DFT results

amorphous phase of InGaZnO4 (3 K/ps quench), O atom (bonded to 2 In and 1 Ga; 3.69 Å from the defect) at an O vacancy holding one H (charge +1; as H on metal; the missing O was bonded to 1 Ga and 3 Zn; nearest metals Ga at 1.8 Å, Zn at 1.9 Å, Zn at 2.9 Å, Zn at 3.1 Å and Ga at 3.3 Å) by r2SCAN (remark: not checked against measurements; a learned potential made the glass; includes a lasting rearrangement of the glass; without the cell's charged background, about 0.2 eV higher per unit of positive charge; with the core hole its sign may differ) -> initial-state O 1s binding-energy shift (relative to its element's mean in the defect-free film) 0.18 eV, initial-state O 1s binding-energy shift (relative to the same atom without the defect) -0.06 eV